hydrogen-covered silicon (111) surface, reaction GaCl3(g) + H* → GaCl2* + HCl(g) (exchange with a surface group; the two bonds swap partners) at a surface Si atom, periodic surface cell, 1.15 nm² / transition-state theory on ωB97M-V//r²SCAN+rVV10 (remark: not checked against measurements) / log10 of the rate constant of crossing the barrier in s⁻¹ (from the adsorbed state, 800 °C): 5.7 / log10 of the rate constant of crossing the barrier in s⁻¹ (from the adsorbed state, 1000 °C): 6.9
Si$_{0.5}$Ge$_{0.5}$(100)-2×1 with one Cl saturating the dangling bond of each dimer atom, etch step (*Ge)2(*GeCl)SiCl → the surface without it + SiCl2(g) (SiCl2 leaving, with its neighbour's Cl), at the Si that starts bonded to Cl at 2.04, Ge at 2.38, Ge at 2.39 and Ge at 2.46 Å, whose 2.39 Å bond breaks, whose 2.38 Å bond breaks, whose 2.46 Å bond breaks, 1.22 nm² cell / transition-state theory on RPBE//r²SCAN+rVV10 (remark: r2SCAN+rVV10 missed its lab check on barriers; for the first to leave a perfect terrace; one random arrangement of the alloy; the products lie above the transition state) / log10 of the rate constant of crossing the barrier in s⁻¹ (25 °C): -41.4 / log10 of the rate constant of crossing the barrier in s⁻¹ (250 °C): -17.3 / log10 of the rate constant of crossing the barrier in s⁻¹ (600 °C): -4.5
α-cristobalite SiO$_2$(101) surface with a single-silanol density of 4.9 nm⁻², reaction O-Mo(NMe2)3* → O-Mo(NMe2)(NMeCH2)* + HNMe2 (hydrogen transfer between ligands; following O-H* + Mo(NMe2)4 → O-Mo(NMe2)3* + HNMe2; the grafted Mo is bonded to one O of the surface), periodic surface cell, 1.63 nm² / transition-state theory on RPBE//r²SCAN+rVV10 (remark: not checked against measurements; a spin crossing wasn't calculated) / log10 of the rate constant of crossing the barrier in s⁻¹ (100 °C): -12.9 / log10 of the rate constant of crossing the barrier in s⁻¹ (200 °C): -7.6 / log10 of the rate constant of crossing the barrier in s⁻¹ (300 °C): -4.1 / log10 of the rate constant of crossing the barrier in s⁻¹ (400 °C): -1.7